First-principles data

| Formula | Space group | Functional | Result |
|---|---|---|---|
| Ba2CaAg3Bi4 | P-4m2, no. 115 | r2SCAN+rVV10 | reflectance at 450 nm 48 %; reflectance at 550 nm 43 %; reflectance at 633 nm 40 %; reflectance at 650 nm 39 % |
| Rb8Bi2Se | Immm, no. 71 | r2SCAN+rVV10 | Vzz(Bi) -13.7 ×10²¹ V/m²; EFG asymmetry (Bi) 0.41; magnitude of e²qQ/h at the Bi site 140 MHz; highest Bi NQR frequency 23.0 MHz; Vzz(Se) 7.04 ×10²¹ V/m²; EFG asymmetry (Se) 0.09 |
| ScMg3Pd12 | P4/mmm, no. 123 | r2SCAN | N(EF) 0.86 per eV per atom |
| RbNa2LaCl6 | R3, no. 146 | r2SCAN+rVV10 | formation energy relative to the convex hull 66 meV atom⁻¹; atomization energy per atom 3.94 eV atom⁻¹; ρ_calc 2.76 g/cm^3 |
| Fe3Ir2Pd | P4/mmm, no. 123 | r2SCAN | average volume per atom 13.5 A^3/atom |
| YMg2Pd2 | I4/mmm, no. 139 | r2SCAN | average volume per atom 20.1 A^3/atom |
| RbPaOBr4 | C2/m | HSE06 | calculated bandgap 3.76 eV |
| RbNiRhS3 | P21/m, no. 11 | HSE06 | calculated bandgap 1.74 eV |